Calculated properties

[PBEsol] TiRuGa (P-62m): computed band gap = 0.00 eV
[HSE06] NbPtGa (F-43m), +1% uniaxial strain along [001]: computed smallest direct gap = 1.012 eV